Computed values

When the etch step *GaF + HF(g) → *GaF-F + H (on 1 O), where F is shared with In (HF splitting its H-F bond; once the site has reacted with 1 HF) on bare a-InGaZnO4 (at a site with one Ga that starts bonded to O at 1.87, O at 1.89, O at 1.90, O at 1.94 and F at 2.20 Å, 1.16 nm² cell) is calculated with r2SCAN+rVV10 (remark: one patch of a glass that a learned potential made; the reference surface relaxed to a lower form), the zero-point correction to the adsorption energy before reaction is 0.1 eV.